At the r²SCAN+rVV10 level, the (131̄) face of Sn₂CdHgCs₄ (C2/m) (remark: perhaps lowered by a distortion) shows a surface energy σ of 0.39 J m⁻².
At the Boltzmann equation in r²SCAN level, MgGeTeO6 (P312) (temperature: 300) shows an average lattice thermal conductivity at 300 K (r2SCAN) of 13.2 W m⁻¹ K⁻¹, a lattice contribution to the thermal conductivity along the least conducting axis at 300 K, calculated by solving the BTE with the r²SCAN functional of 7.06 W m⁻¹ K⁻¹, a max-to-min anisotropy ratio of the phonon thermal conductivity at 300 K from r²SCAN BTE calculations of 2.30, a mean relative phonon linewidth at 300 K (BTE, r2SCAN) of 1.18 % and a relative coherence contribution to the lattice thermal conductivity at 300 K (BTE, r2SCAN) of 1.87 %.
According to strained cells' stresses (r²SCAN+rVV10), Ca₃BaSe₄ (R3̄m) (temperature: 300, bands: hse06, carriers: holes, doping: 19) has a longitudinal (P-wave) modulus fed into AMSET of 92 GPa.
According to r²SCAN, Ta₂HfO₇ (Pnna) has a shear modulus of 72 GPa and a Young's modulus of 187 GPa.
At the r²SCAN level, BaIrAl4Si2 (P4/mmm) shows a shear modulus of 58 GPa and a Young's modulus of 144 GPa.
At the Boltzmann equation in r²SCAN+U level, MoWO₄ (Cmmm) (temperature: 100) shows a r2SCAN+U BTE mode-averaged phonon linewidth normalized by frequency at 100 K of 0.09 % and an off-diagonal share of the phonon thermal conductivity at 100 K in an r2SCAN+U BTE calculation of 0.02 %.
According to r²SCAN+U, Nb₆Fe₂Ba₄Rb₃CsO₂₄ (R3m) has a volume of 13.6 A^3/atom.
At the r²SCAN level, MgSi₂O₅ (Ccc2) shows a theoretical density of 2.31 g/cc and an atomization energy per atom of 6.16 eV atom⁻¹.
According to r²SCAN, AuCu3-type Pd₃Mg has a net magnetization of 0.00 μB per atom.
At the strained cells' levels (r²SCAN, without spin-orbit coupling) level, hexagonal antiperovskite BiBa₃N (temperature: 900, bands: hse06, carriers: holes, doping: 19) shows a deformation potential constant for holes of 1.5 eV.
At the r²SCAN level, Co₃Er₄B₁₆ (Pmm2) shows a theoretical density of 7.62 g/cc, an energy relative to competing phases of 99 meV/atom and a Fermi-level density of states of 0.15 per eV per atom.
According to r²SCAN, MgHf5TiNbCo7Sb8 (R3m) has a net magnetization of 0.00 μB per atom.
At the r²SCAN+D4 level, 2H-tungsten disulphide shows a net magnetization of 0.00 μB per atom.
According to r²SCAN, BeB2 (P6/mmm) has a theoretical density of 2.38 g/cc, an energy relative to competing phases of 252 meV/atom, an atomization energy per atom of 5.25 eV atom⁻¹ and a Fermi-level density of states of 0.15 per eV per atom. Experiment gives BeB2 (phase not stated) a density of 2.42 g/cm³ (theoretical density).
At the HSEsol level, Bi₂PbS₄ (Pnma) shows a ΔHf of -0.43 eV atom⁻¹.
According to r²SCAN, ZnSc2O4 (Fd-3m) has an ion-clamped dielectric constant (r²SCAN) of 4.15.
At the r²SCAN+rVV10 level, Zn₅Te₄S (Imm2) shows a ΔHf of -0.59 eV atom⁻¹.
At the r²SCAN, quasi-harmonic to first order level, magnesium silicon arsenide (MgSiAs₂) (Pna2₁) shows a thermal expansion coefficient along the c axis at 300 K calculated with r2SCAN of 3.5 10⁻⁶/K.
According to G0W0@r²SCAN, BiSnSb₂ (R3m) (start: r²SCAN) has a G0W0 electron lifetime at 2 eV of 13.4 fs, a hot-electron inelastic mean free path at 2 eV calculated with G0W0 of 13.9 nm, a G0W0 hole lifetime at 2 eV of 5.4 fs, a hot-hole inelastic mean free path λh at 2 eV from one-shot GW of 4.7 nm and a hot-electron inelastic mean free path at 5 eV calculated with G0W0 of 2.2 nm.
At the r²SCAN level, LuMgAu2Sn2 (P-4m2) shows a plasma frequency anisotropy ωp,mid/ωp,max along the principal axes of 1, a solar absorptivity of a planar surface of 52 %, a T_vis (daylight, 10 nm thick film) of 25 %, a −Re(ε)/Im(ε) at a wavelength of 633 nm of 0.00, an optical reflectance for 633 nm light of 41 % and a difference in reflectivity between polarization directions at a wavelength of 633 nm of 3 points.
According to LDA, CuTe2 (Pa-3) has a ΔHf of -0.01 eV atom⁻¹.
According to r²SCAN+rVV10, TlSe-type TlInS2 (I4/mcm) (temperature: 300) has a lattice thermal conductivity along the c axis at 300 K (BTE, r2SCAN) of 2.15 W m⁻¹ K⁻¹.
According to r²SCAN, V₄LaBa₃O₁₂ (Im3̄m) has a volume of 12.1 A^3/atom.
At the r²SCAN+rVV10 level, RuBi₂Te₄ (R3̄m) (remark: without LO-TO splitting) shows a maximum zone-center phonon frequency (no LO-TO splitting) of 176 1/cm.